Calculated properties

compound & functional & electron barrier from the first layer into the second [eV] & hole barrier from the first layer into the second [eV] & calculated first layer's gap [eV] & calculated second layer's gap [eV] \\
\hline
In0.25Ga0.75Sb/AlAs0.125Sb0.875 on GaSb(001) & HSE06 + SOC & 0.533 & 0.575 & 0.400 & 1.51 \\
In₀.₃₁₂₅Ga₀.₆₈₇₅As₀.₅Sb₀.₅/InP on InP(001) & HSE06 + SOC & -0.0280 & 0.944 & 0.469 & 1.38 \\